Simulation summary

compound	symmetry	functional	calculated VBM–CBM gap [eV]
KPt7(CN)15	C2	r2SCAN	3.07
Sn2CdMgP4	I-42m, No. 121	G0W0 with spin-orbit coupling	1.19
CsSbO2	C2/c, No. 15	DD-RSH-CAM with spin-orbit coupling	4.71
Cu3CsS2	P-3m1, No. 164	HSE06	2.59
RhAlO3	P6_3/mmc, No. 194	GW (G₀W₀@r2SCAN)	3.49
InBiTe3	R3m, No. 160	HSE06+D3	0.26
BaGa2Br5Cl	P212121	r2SCAN+rVV10	3.74
LiReO4·H2O	P-1, No. 2	r2SCAN	4.54
La5Sn3	I4/mcm	r2SCAN	0.00
SnNa2As2	Cmc2_1, No. 36	HSE06	0.44
Ga2SrAsH2	Cm, No. 8	G0W0 with spin-orbit coupling	1.59
RbNaP2O6	P1	DD-RSH-CAM with spin-orbit coupling	10.12